First-principles data

## α-Al2O3 (space group No. 167), substitutional Ag impurity at the Al site (Ag_Al), q = -2, Ag displaced from the lattice site after relaxation
DFT-PBEsol results
distance from Ag to O (the 3 nearest O among the neighbors of Ag and of its starting site): 2.06 Å
stretching force constant between Ag and O (the 3 nearest O among the neighbors of Ag and of its starting site): 11.3 eV/Å²
distance from Ag to O (the 4th to 6th nearest O among the neighbors of Ag and of its starting site): 2.53 Å
stretching force constant between Ag and O (the 4th to 6th nearest O among the neighbors of Ag and of its starting site): 2.1 eV/Å²

## c-In2O3, substitutional Ag impurity at the In site (Ag_In), In site with C2 symmetry, neutral charge state
DFT-PBEsol results
distance from Ag to O (the 2 nearest O): 2.00 Å
stretching force constant between Ag and O (the 2 nearest O): 11.1 eV/Å²
distance from Ag to O (the 3rd to 4th nearest O): 2.12 Å
stretching force constant between Ag and O (the 3rd to 4th nearest O): 4.9 eV/Å²
distance from Ag to O (the 5th to 6th nearest O): 2.51 Å
stretching force constant between Ag and O (the 5th to 6th nearest O): 0.6 eV/Å²